First-principles data

IrFe₇ (P4/mmm), In on the Ir site, 1 of 4 replaced; r²SCAN; DOS within ~0.4 eV of EF: 0.616 states/eV per atom; spin polarization ratio near the Fermi energy: -44.00 %; net spin magnetization integrated over the cell: 77.54 μB; max. atomic spin moment ms: 2.917 μB
CdAg₅ (C2/m); GGA-PBEsol; DOS within ~0.4 eV of EF: 0.275 states/eV per atom
Ti5MnRh6 (P2/m); GGA-PBEsol; DOS within ~0.4 eV of EF: 0.925 states/eV per atom; spin polarization ratio near the Fermi energy: -11.79 %; max. atomic spin moment ms: 3.533 μB
Zr₆B₂CS₃ (P1̄); r²SCAN+SOC; DOS within ~0.4 eV of EF: 0.312 states/eV per atom
Nb₃N (Pnma), Zr on the Nb site (14-fold site), 1 of 24 replaced; HSE (remark: doubtful: the cell isn't fully relaxed); DOS within ~0.4 eV of EF: 0.373 states/eV per atom
Fe₅USi₃ (P4/mmm); GGA-PBEsol (remark: doubtful); DOS within ~0.4 eV of EF: 1.062 states/eV per atom; spin polarization ratio near the Fermi energy: -30.53 %; max. atomic spin moment ms: 2.305 μB
Sn₃TiS₇Te (P3m1), Se on the S site (site 2 of 7), 1 of 21 replaced; HSE06+D3(BJ); DOS within ~0.4 eV of EF: 0.201 states/eV per atom
NiPd₂Sc (P4/mmm); HSE12s; DOS within ~0.4 eV of EF: 0.362 states/eV per atom; spin polarization ratio near the Fermi energy: -69.75 %; max. atomic spin moment ms: 1.070 μB
Mo₂TiWS₈ (Pmm2), Re on the Mo site (site 2 of 2), 1 of 4 replaced; optB88-vdW; DOS within ~0.4 eV of EF: 0.245 states/eV per atom
Nb₂Sr₃O₇ (I4/mmm); GAM; DOS within ~0.4 eV of EF: 0.256 states/eV per atom
In₂Cu₁₇ (R3̄m), Ni on the Cu site (14-fold site), 1 of 34 replaced; r²SCAN; DOS within ~0.4 eV of EF: 0.346 states/eV per atom
Hf2TaGe6 (C222), neutral Hf vacancy, 36-atom cell; HSE; DOS within ~0.4 eV of EF: 0.271 states/eV per atom
HfTi4NbN6 (P3m1), Bi substituting for Ti (site 1 of 4), 1 in 16; GGA-PBEsol; DOS within ~0.4 eV of EF: 0.411 states/eV per atom
TiSTe (P2/m), Se on the Te site, 1 of 8 replaced; rVV10; DOS within ~0.4 eV of EF: 0.453 states/eV per atom
HfCu₂As₂ (P3̄m1), neutral interstitial Li atom, simulation box of 30 atoms; TM; DOS within ~0.4 eV of EF: 0.267 states/eV per atom
Zr3TiWSi3 (P-6c2), neutral Zr interstitial, 32-atom cell; r²SCAN; DOS within ~0.4 eV of EF: 0.526 states/eV per atom
Al₃Ga₃Y₂ (R3̄m), neutral Y antisite on the Ga site, simulation box of 32 atoms; r²SCAN+SOC; DOS within ~0.4 eV of EF: 0.351 states/eV per atom
AuTi (P4/mmm), neutral interstitial H atom, simulation box of 32 atoms; HLE17; DOS within ~0.4 eV of EF: 1.330 states/eV per atom
Sn₂In₃RhSc₃ (P31m), neutral Rh antisite on the In site, simulation box of 27 atoms; GGA-PBEsol; DOS within ~0.4 eV of EF: 0.456 states/eV per atom
YbCd (Pm-3m); r²SCAN+rVV10; DOS within ~0.4 eV of EF: 5.420 states/eV per atom
CaMgCu (P21/c); HSE; DOS within ~0.4 eV of EF: 0.471 states/eV per atom
GaCuAuSc (F4̄3m); r²SCAN; DOS within ~0.4 eV of EF: 0.336 states/eV per atom
Co₃Rh₃WTi (P4̄m2), neutral Rh antisite on the Ti site, simulation box of 32 atoms; BEEF-vdW; DOS within ~0.4 eV of EF: 1.065 states/eV per atom
Sn₄CoSc (Fmmm), neutral Sc antisite on the Sn site (site 2 of 2), simulation box of 24 atoms; GGA-PBEsol; DOS within ~0.4 eV of EF: 0.556 states/eV per atom